Calculated properties

A Sn atom (bonded to 4 Cl, and to O of the surface) of intact adsorbed SnCl4 on α-cristobalite SiO2(101) with 2.4 OSiMe3 and 2.4 OH per nm² (coverage 0.61 per nm²) was studied in r2SCAN on r2SCAN+rVV10 geometries (remark: one of several forms of this termination; less sure, as electrons probably drifted into a level that the hole pulls down), where its Bader charge of Sn (with the core hole, counting its charge) equals 2.25 e and its adsorbate's gain of Bader electrons with the core hole (which overstates the charge transfer) equals 0.19.
F on O's site next to In on Hf's site in monoclinic HfO2 (P21/c) (on the O site with 3 Hf neighbours at a mean 2.08 Å, net spin 1 μB at charge -1 and 0 μB at charge -2) was studied in HSE06 (remark: one charge is never the lowest (negative U); it has rearranged away from the named sites; one vibration describes it poorly; from an extrapolated curve; such barriers missed their lab check, and real ones can be far lower), where its classical capture barrier from the configuration-coordinate curves (electron capture at charge -1) equals 0.30 eV and its Marcus capture barrier (electron capture at charge -1) equals 0.11 eV.